DFT results

| Compound | Case | Theory | Remark | Core-level Ru 3d5/2 binding energy (from the Fermi level, calibrated to one measured line) [eV] | Core-level Ru 3d5/2 binding-energy shift (relative to the substrate's own line) [eV] |
|---|---|---|---|---|---|
| O(2×2)/Ru(0001) surface with hcp-site O at 1/4 ML coverage | surface Ru atom (bonded to O and 9 Ru, and to Mo of the adsorbate; 1.1 Å below the adsorbate-free surface's top heavy atom) beside intact adsorbed Mo(C6H6)2, coverage 0.99 per nm² | PBEsol ΔSCF on r2SCAN+rVV10 geometries | its lab check passed, but had no case like this; partly dissociated, with a bond stretched by over 18%; at best metastable, as a reacted form is lower; a bond of the surface opens | 280.00 | 0.01 |